Simulation summary

- clean InN(0001)-(2×2) with In adatoms, neutral Y atom on In's site, 1.30 nm² cell: r²SCAN+rVV10 (remark: this method missed its lab check; its electronic state is in doubt) E<sub>seg</sub>(5→adatom) (negative = favourable) 3.20 eV, segregation energy to an adatom-bearing site of the outermost atomic layer from the fifth (negative values favor segregation) 0.08 eV, segregation energy E(threefold top-layer site) − E(atomic layer 5) -0.24 eV, seg. energy (5th → 3rd atomic plane, negative if the 3rd is preferred) -0.08 eV